Simulation summary

compound  space group  case  theory  result
HfSn3Te2S6  -  2D form  r2SCAN meta-GGA  nearest-neighbor distance averaged over all atoms 2.604 Å; geometric thickness (center to center of the outermost atoms) 3.965 Å; lattice constant a 3.746 Å; lattice parameter b 13.14 Å; average distance between S and its 3 nearest neighbours 2.583 Å; average distance between Te and its 3 nearest neighbours 2.917 Å
PbSb2O3S3  Cm  Ge substituting for Sb, 1 in 6  GGA-PBEsol  total magnetization of the cell 1 Bohr magnetons; largest single-site spin moment (m_max) 0.322 Bohr magnetons